orthorhombic Al2 As1 B2 Sb3 (Fmm2) was studied in PET-OMat-S (machine-learned potential), where its formation energy per atom equals 0.22 eV per atom.
Within optPBE-vdW, monoclinic palladium lead sulfide PdPbS₄ (P2/m) (remark: doubtful: it includes the strain energy of another functional's geometry) is found to have a formation energy per atom of -0.20 eV per atom.
Within PBEsol, monoclinic silver nickel iodide AgNiI₄ (C2) is found to have a formation energy per atom of -0.25 eV per atom.
rhombohedral As1 Be1 P1 Rb4 (R3m) was studied in rSCAN, where its formation energy per atom equals -0.48 eV per atom.
VMo2TaS8 (P3m1) was studied in rev-vdW-DF2, where its formation energy per atom equals -1.07 eV per atom.
Within HSE06, rhombohedral As1 B2 K1 O6 (R3̄) is found to have a formation energy per atom of -2.03 eV per atom.
CdO (P63mc) was studied in RPA@r2SCAN, where its formation energy per atom equals -1.18 eV per atom. When CdO (cubic, Fm-3m) is measured, the formation enthalpy is -258.4 kJ/mol (298 K).
Within WC, TiPtNi2Si4 (Pm) is found to have a formation energy per atom of -0.52 eV per atom.
monoclinic C₁₀H₈N₂O₂ (P2₁/c) was studied in MS0 (remark: doubtful: it includes the strain energy of another functional's geometry), where its formation energy per atom equals -0.22 eV per atom.
tetragonal Ti₅CuNi₂ intermetallic (P4/mmm) was studied in HSE06 (remark: doubtful: it includes the strain energy of another functional's geometry), where its formation energy per atom equals -0.02 eV per atom.
Within r²SCAN, trigonal As4 Ga1 In5 Sb2 (P3m1) is found to have a formation energy per atom of -0.30 eV per atom.
monoclinic ordered SnCdSe₁.₅Te₀.₅ (C2/m) was studied in LDA (remark: doubtful: it includes the strain energy of another functional's geometry), where its formation energy per atom equals -0.40 eV per atom.
orthorhombic Ca2 Ga3 La1 Pd1 Pt2 (Amm2) was studied in HSE06, where its formation energy per atom equals -0.93 eV per atom.
hexagonal CeFe₂Zn₃ intermetallic (P6/mmm) was studied in r²SCAN (remark: doubtful), where its formation energy per atom equals -0.07 eV per atom.
cubic ordered RuSi₁.₅Ge₀.₅ (Pn3̄m) was studied in r²SCAN, where its formation energy per atom equals -0.14 eV per atom.
cubic BaPtSn intermetallic (P2₁3) was studied in r²SCAN, where its formation energy per atom equals -0.97 eV per atom.